DFT (r2SCAN) predicts that YbUN2 [I41/amd] has a magnetic moment per atom of 0.00 Bohr magnetons per atom.

DFT (r2SCAN) predicts that SrHgGa [P63/mmc] has a magnetic moment per atom of 0.00 Bohr magnetons per atom.

r2SCAN+rVV10 predicts that LiBaAgS2 [I-4m2] has a magnetic moment per atom of 0.00 Bohr magnetons per atom.

r2SCAN+U predicts that CoU6O14 [R3, #146] has a magnetic moment per atom of 0.33 Bohr magnetons per atom.